With r2SCAN+rVV10, we obtain for Bi3GaTe6 (space group P2_1/c, monoclinic) a volume of 35 Å³ per atom.

Calculations on NiSc2O5 (space group P42/mbc) with r2SCAN+U yield a volume of 11 Å³ per atom.

Calculations on BCuO3 (space group R-3c, rhombohedral) with r2SCAN+U yield a volume of 8 Å³ per atom.

With HSE06+D3, we obtain for Sc2VTe5 (space group C2/m) a volume of 27 Å³ per atom.

Calculations on AlInNi2O5 (space group P-1, triclinic) with r2SCAN+U yield a volume of 11 Å³ per atom.

With r²SCAN, we obtain for CuIr3O8 (space group Immm, orthorhombic) a volume of 10 Å³ per atom.

With r²SCAN, we obtain for B4Ir8Mn3Os (space group R3m, rhombohedral) a volume of 12 Å³ per atom.

Calculations on TiNb2O4 (space group P1) with r2SCAN+U yield a volume of 13 Å³ per atom.

With r²SCAN, we obtain for Mn2Ni3Si3 (space group P6_3/mmc, hexagonal) a volume of 12 Å³ per atom.

With r²SCAN, we obtain for Cu4O (space group C2/c, monoclinic) a volume of 11 Å³ per atom.

Calculations on Fe6Ni5O16Si (space group P2/m, monoclinic) with r²SCAN yield a volume of 10 Å³ per atom.

With r2SCAN+rVV10, we obtain for Ag3GaI4 (space group P1, triclinic) a volume of 32 Å³ per atom.